crystal & symmetry & case & method & result \\
\hline
monoclinic GaTe & C2/m & sheet, 1 layer & HSE06@PBE & electron affinity 3.26 eV \\
Ga4N2PAs & P3m1 & - & GGA-PBEsol & electronic density of states near the Fermi level (within about 0.4 eV) 0.081 states/eV per atom \\